Calculated properties

## amorphous InGaZnO4 (cooled at 3 K/ps), O atom (bonded to 2 Ga and 2 Zn; 3.24 Å from the defect) at interstitial H (charge -1; as a hydroxyl; nearest metals Ga at 2.6 Å, Ga at 2.6 Å, Zn at 3.1 Å, Zn at 3.1 Å and Zn at 3.2 Å)
r²SCAN results
remark: not checked against measurements; a learned potential made the glass; metals trap two of the electrons, and in HSE06 such forms are almost never as stable as charge +1; includes a lasting rearrangement of the glass; without the cell's charged background, about 0.2 eV higher per unit of positive charge; with the core hole its sign may differ
initial-state ΔBE(O 1s) vs. the O mean in the defect-free film: 0.59 eV
change in the atom's initial-state O 1s binding energy on introducing the defect: -0.23 eV